{"formula": "ScInN₂", "sg": "P4/mmm, #123", "xc": "DFT-LDA", "elastic constant C13 [GPa]": 135.2, "elastic constant C33 [GPa]": 336.9, "elastic constant C44 [GPa]": 132.8, "polycrystalline Poisson's ratio ν (Hill average)": 0.246, "longitudinal sound velocity vl (polycrystalline) [km s⁻¹]": 7.527, "polycrystalline transverse sound velocity [km s⁻¹]": 4.367}
{"formula": "Mg₂SnSiN₄", "sg": "I4̄, #82", "xc": "GGA-PBE", "elastic constant C13 [GPa]": 122.1, "elastic constant C33 [GPa]": 182.9, "elastic constant C44 [GPa]": 122.3, "polycrystalline Poisson's ratio ν (Hill average)": 0.272, "longitudinal sound velocity vl (polycrystalline) [km s⁻¹]": 7.696, "polycrystalline transverse sound velocity [km s⁻¹]": 4.306}
{"formula": "Mg₄ZnO₅", "sg": "R3̄m, #166", "xc": "GGA-PBEsol", "elastic constant C13 [GPa]": 79.05, "elastic constant C33 [GPa]": 340.3, "elastic constant C44 [GPa]": 92.96}
{"formula": "CdSnSb2", "sg": "P3m1", "xc": "optB88-vdW", "elastic constant C13 [GPa]": 18.25, "elastic constant C33 [GPa]": 59.62, "elastic constant C44 [GPa]": 9.36, "polycrystalline Poisson's ratio ν (Hill average)": 0.356, "longitudinal sound velocity vl (polycrystalline) [km s⁻¹]": 3.016, "polycrystalline transverse sound velocity [km s⁻¹]": 1.424}
{"formula": "YPtZn", "sg": "I4mm, #107", "xc": "GGA-PBEsol", "elastic constant C13 [GPa]": 104.4, "elastic constant C33 [GPa]": 143.9, "elastic constant C44 [GPa]": 29.75, "polycrystalline Poisson's ratio ν (Hill average)": 0.380, "longitudinal sound velocity vl (polycrystalline) [km s⁻¹]": 3.831, "polycrystalline transverse sound velocity [km s⁻¹]": 1.687}
{"formula": "HfSiC₂", "sg": "P6₃mc, #186", "xc": "GGA-PBEsol", "elastic constant C13 [GPa]": 127.7, "elastic constant C33 [GPa]": 267.7, "elastic constant C44 [GPa]": 29.91}
{"formula": "GaAlAsSb", "sg": "R3m, #160", "xc": "GGA-PBEsol", "elastic constant C13 [GPa]": 30.85, "elastic constant C33 [GPa]": 121.0, "elastic constant C44 [GPa]": 30.09}
{"formula": "In₂SeS", "sg": "P6₃mc, #186", "xc": "PBE+D3(BJ)", "elastic constant C13 [GPa]": 12.94, "elastic constant C33 [GPa]": 37.10, "elastic constant C44 [GPa]": 8.76}
{"formula": "Ru₂HgSi", "sg": "P4/mmm, #123", "xc": "GGA-PBE", "elastic constant C13 [GPa]": 140.5, "elastic constant C33 [GPa]": 259.5, "elastic constant C44 [GPa]": 95.75, "polycrystalline Poisson's ratio ν (Hill average)": 0.311, "longitudinal sound velocity vl (polycrystalline) [km s⁻¹]": 5.036, "polycrystalline transverse sound velocity [km s⁻¹]": 2.638}
{"formula": "Zn₅SeTe₄", "sg": "I4̄, #82", "xc": "GGA-PBEsol", "elastic constant C13 [GPa]": 41.59, "elastic constant C33 [GPa]": 74.04, "elastic constant C44 [GPa]": 33.42}
{"formula": "NiCu₂Al", "sg": "P3m1, #156", "xc": "GGA-PBE", "elastic constant C13 [GPa]": 86.58, "elastic constant C33 [GPa]": 262.7, "elastic constant C44 [GPa]": 54.79, "polycrystalline Poisson's ratio ν (Hill average)": 0.323, "longitudinal sound velocity vl (polycrystalline) [km s⁻¹]": 5.391, "polycrystalline transverse sound velocity [km s⁻¹]": 2.757}
{"formula": "zinc silicon nitride", "sg": "R3m, #160", "xc": "GGA-PBE", "elastic constant C13 [GPa]": 80.72, "elastic constant C33 [GPa]": 340.4, "elastic constant C44 [GPa]": 75.60}